When ordered In₀.₅Ga₁.₅Sb (P3̄m1) is calculated with rSCAN (remark: doubtful: the cell and its end members may not have kept one structure), the energy of mixing ΔE_mix (reference states: In₂Sb and Ga₂Sb, both in space group P63/mmc) is -8.917 meV/atom.
We ran SevenNet-l3i5 (machine-learned potential) on GaInSb (P6₃/mmc) (remark: doubtful: the cell and its end members may not have kept one structure) and found that its energy of mixing ΔE_mix (reference states: In₂Sb and Ga₂Sb, both in space group P63/mmc) is 19.06 meV/atom.